PET-OMat-S (machine-learned potential) predicts that the point defect V_{Ag} (q = 0) (12-fold site) in Ti2AgCuAl2 (Amm2) (36-atom supercell, referenced to the pure elements) has a defect formation enthalpy ΔHf of 0.9 eV.

r2SCAN+SOC gives the (11-20) surface of Sc2Pd3Sn2 (R3m) (11.3 Å thick layer) a theoretical electronic band gap of 0.0 eV.

r2SCAN meta-GGA gives the point defect In_{Au} in HfZr2PtAu2Al3 (Amm2) (1 out of 8) a substitution energy of 1.2 eV.

DFT-LDA predicts that the (11-20) surface of InAl2PSb2 (P3m1) (4.3 Å thick layer) has a theoretical smallest direct gap of 1.641 eV.

HSE06 hybrid DFT gives a neutral Li interstitial in InAl2BN4 (P-42m) (64-atom cell, from the pure elements) (remark: doubtful: it includes the strain energy of another functional's geometry) a defect formation enthalpy ΔHf of 1.4 eV.

OFR2 predicts that the point defect Pb_{Ga} in Ti3Ga2O (P4_132) (1 out of 8) (remark: doubtful: it includes the strain energy of another functional's geometry) has a substitution energy of 2.1 eV.

r2SCAN meta-GGA predicts that Au5Ag4Zn4 (I4/m) has a volume per atom of 16 Å³/atom.

r2SCAN+D3(BJ) gives a nanosheet of ZrSnS4 (C2/c) (thickness 1 layer) a conduction band minimum below the vacuum level of 5.7 eV.

GGA-PBEsol gives the point defect La_{U} (18-fold site) in U2Ni12P7 (P-6) (1 out of 4) a lattice parameter a of 8.968 angstrom, a unit-cell parameter c of 3.668 angstrom, a mean dopant–neighbour distance over the 18 closest atoms of 3.017 angstrom and a change in average atomic volume of 1.188 %.

MS1 predicts that the point defect V_{Te} (q = 0) (site 1 of 3) in W3MoS5Te3 (P3m1) (cell size N_atoms = 36) (remark: doubtful) has a net spin magnetization integrated over the cell of 0.107 Bohr magnetons and a largest on-site spin moment of 0.034 Bohr magnetons.

EV93 predicts that the point defect Si_{O} in pyrite-type IrO2 (1 out of 32) has an average DOS within approximately ±0.4 eV of the Fermi level of 0.606 states/eV per atom.

vdW-DF3-opt1 predicts that Sn2GeSi2 (P1) has a theoretical energy of the lowest unoccupied state relative to the highest occupied state of 0.122 eV.

HSE06 hybrid DFT gives a neutral N vacancy in Zr6NO2 (Pnnm) (36-atom cell, from the pure elements) (remark: doubtful: it includes the strain energy of another functional's geometry) a defect formation enthalpy ΔHf of 3.7 eV.

GGA-PBEsol gives the (11-20) surface of PtCu2 (P-3m1) (5.3 Å thick layer) a theoretical electronic band gap of 0.0 eV.

GGA-PBEsol gives the (0 1 0) surface of InAlN2 (Pna2_1) (13.3 Å thick layer) a conduction band minimum below the vacuum level of 4.3 eV.

GGA-PBEsol gives Rb2HgGeSe4 (I-42m) an electron band mass of 0.43 m_e.

SevenNet-l3i5+D3(BJ) (machine-learned potential) predicts that Al5InGa2Sb4As4 (P1) has a G_VRH of 14.68 GPa, a polycrystalline Young's modulus (Hill) of 40.64 GPa, a largest normal-mode wavenumber at the simulation cell's Brillouin-zone center of 375.5 cm-1, an energy relative to the composition-weighted average of Al5Ga3Sb4As4 and Al5In3Sb4As4 in their Cm forms of 2.543 meV per atom, a νH of 0.384 and a theoretical Vickers hardness (Hv, empirical model) of 2.217 GPa.

GGA-PBEsol gives Hf2TiRu2NiGa2Al (Pm) a volume per atom of 15 Å³/atom.

PET-OMAD-S+D3(BJ) (machine-learned potential) predicts that a nanosheet of W2Se3Te (P2/m) (thickness 1 layer) has a cleavage energy of 0.9 J m-2.

GGA-PBEsol gives the (10-10) surface of CoAl6Ge2 (P-62m) (11.5 Å thick layer) a vacuum work function of 4.1 eV.

r2SCAN meta-GGA gives LaYMo2O8 (I-4m2) an average DOS within approximately ±0.4 eV of the Fermi level of 0.304 states/eV per atom, a spin polarization ratio near the Fermi energy of 95.19 % and a largest on-site spin moment of 0.528 Bohr magnetons.

HSE06 hybrid DFT gives the (11-20) surface of Al2PSb (R3m) (6.2 Å thick layer) an average nearest-neighbor distance of 2.456 angstrom, a separation of the film's two opposite outermost atomic planes of 4.971 angstrom and a minimum interatomic distance of 2.316 angstrom.

HSE06 hybrid DFT gives the (10-10) surface of HgBi2 (P-3m1) (11.7 Å film) (remark: doubtful: it includes the strain energy of another functional's geometry) a γ_surf of 0.4 J m-2.

BEEF-vdW predicts that the point defect V_{Al} (q = 0) (next to 1 N) in Ga4Al3N3P4 (Cm) (cell size N_atoms = 42) (remark: doubtful) has a net spin magnetization integrated over the cell of 0.349 Bohr magnetons and a largest on-site spin moment of 0.026 Bohr magnetons.

GGA-PBEsol gives VRu4Ge3 (I4/mmm) (remark: doubtful) a spin polarization ratio near the Fermi energy of 73.01 %.

HSE06 hybrid DFT gives the (110) surface of SrLaAgIn (F-43m) (8.2 Å film) a vacuum work function of 3.1 eV.

HSE06 hybrid DFT predicts that the (0001) surface of Pd2Cu7 (P-31m) (12.5 Å thick layer) has an average DOS within approximately ±0.2 eV of the Fermi level of 0.237 states/eV per atom.

BEEF-vdW predicts that Ca2Au3InAl4 (P-4m2) has an average DOS within approximately ±0.4 eV of the Fermi level of 0.421 states/eV per atom.

HSE06+D3(BJ) predicts that P substituting for S (site 1 of 7) in Ta2Sn2S7Se (P3m1) (1 in 28) has an average DOS within approximately ±0.4 eV of the Fermi level of 0.258 states/eV per atom.

r2SCAN meta-GGA predicts that the point defect Sr_{K} in K2B2ZrO6 (R-3m) (1 out of 8) has a net spin magnetization integrated over the cell of 0.938 Bohr magnetons and a largest on-site spin moment of 0.334 Bohr magnetons.

GGA-PBEsol predicts that As substituting for Se (site 3 of 4) in Cd2HgSe2Te (Cm) (1 in 12) has a substitution energy of 1.6 eV.

GGA-PBEsol predicts that a (110) film of MgYAuAg (about 7 Å thick, with Cu for the outermost Ag) has an average nearest-neighbor distance of 2.804 angstrom, a separation of the outermost nuclei along the surface normal of 4.898 angstrom and a minimum distance d_min from a substitution site to any atom in the rest of the slab of 2.701 angstrom.